{"compound": "monoclinic Mg2Ge2As3P", "space_group": "C2, no. 5", "method": "r²SCAN", "remark": "signs depend on the cell's orientation", "piezoelectric strain constant d34 [pC/N]": 1.3, "piezoelectric strain constant d36 [pC/N]": 0.7}
{"compound": "monoclinic NdS2", "space_group": "P21/c, no. 14", "method": "r²SCAN", "effective LO phonon energy ħω_LO [meV]": 31}
{"compound": "Ca3Ni3Si2", "space_group": "Pnma", "method": "GGA-PBEsol", "unscreened plasma frequency [eV]": 2.4, "Fermi velocity vF (rms) [×10⁶ m/s]": 0.26, "density of states at the Fermi level for both spins [per eV per atom]": 0.63, "electron-phonon interaction constant λel-ph": 0.27, "electron–phonon transport coupling constant λtr": 0.28, "energy below which phonons contribute 50% of the transport coupling constant λtr [meV]": 19}
{"compound": "monoclinic Cd3Se2S", "space_group": "Cc, no. 9", "method": "HSE", "electronic part of the relative permittivity (εel)": 5.78, "RI": 2.40, "n_max − n_min": 0.002, "below-bandgap Fresnel reflectance": 0.170, "electronic polarisability [Å³ per formula unit]": 23.9}
{"compound": "hexagonal SrO", "space_group": "P63/mmc, no. 194", "method": "r²SCAN", "max. polar LO freq. [1/cm]": 477, "expt.": "SrO (cubic, Fm-3m): zone-centre LO phonon = 487 cm⁻¹"}
{"compound": "orthorhombic VWO4", "space_group": "Cmmm, no. 65", "method": "r2SCAN+U", "pressure dependence ∂νi/∂P of the highest-frequency vibration [cm-1/GPa]": 4.2, "−∂ln ν/∂ln V for the topmost phonon mode": 1.23, "min. Grüneisen γ (modes ≥ 50 cm-1)": -3.9, "incompressibility [GPa]": 238}
{"compound": "monoclinic Cu2CdGeTe2Se2", "space_group": "C2, no. 5", "method": "r2SCAN with spin–orbit coupling", "remark": "The undoped crystal's own electrons and holes change the coefficient by 10 μV/K or more up to 10¹⁸ per cm³ at 300 K, up to 10¹⁹ at 600 K and up to 10²⁰ at 900 K, and the second set's often at heavier doping and lower temperature too. Those values, of which some even have their sign reversed, hang on the gap, and on giving electrons and holes the same relaxation time. r2SCAN usually makes a gap too narrow. HSE06 gives these bands a gap of 0.69 eV", "ni(300 K) [cm^-3]": 1.3e+17, "ni(600 K) [cm^-3]": 2.5e+18, "ni(900 K) [cm^-3]": 1.2e+19}
{"compound": "orthorhombic Cu3VTe2S2", "space_group": "Cmm2, no. 35", "system": "at 300 K", "method": "r²SCAN", "median free path ℓ of the phonons that carry heat [nm]": 110, "median heat-carrier speed [km/s]": 1.9, "median relaxation time of heat-carrying phonons [ps]": 57}
{"compound": "Mg3Nb2O8", "space_group": "C2/m", "method": "r²SCAN", "rms displacement u_rms of Mg along [100] at T = 298 K [angstrom]": 0.079, "rms displacement of Mg along the b axis at 298 K [angstrom]": 0.072, "rms displacement of Mg along c at 298 K [angstrom]": 0.072, "rms displacement u_rms of Nb along [100] at T = 298 K [angstrom]": 0.057, "rms displacement of Nb along the b axis at 298 K [angstrom]": 0.066, "rms displacement of Nb along c at 298 K [angstrom]": 0.070}
{"compound": "monoclinic SrW2O6", "space_group": "C2/m, no. 12", "system": "at 300 K", "method": "r2SCAN+U", "median free path ℓ of the phonons that carry heat [nm]": 22, "median heat-carrier speed [km/s]": 2.3, "median relaxation time of heat-carrying phonons [ps]": 9.6}
{"compound": "triclinic Gd4Hf3O12", "space_group": "P-1, no. 2", "method": "r²SCAN", "remark": "without LO-TO splitting", "ω_max(Γ) [1/cm]": 726}
{"compound": "PtCr2O8", "space_group": "C2/m", "system": "electrons", "method": "HSE06 with spin–orbit coupling", "absolute Seebeck coefficient S(T = 600 K) at doping level N = 1e+18 cm⁻³ [uV/K]": -701, "absolute Seebeck coefficient S(T = 600 K) at doping level N = 1e+19 cm⁻³ [uV/K]": -503, "absolute Seebeck coefficient S(T = 600 K) at doping level N = 1e+20 cm⁻³ [uV/K]": -308, "absolute Seebeck coefficient S(T = 600 K) at doping level N = 1e+21 cm⁻³ [uV/K]": -130}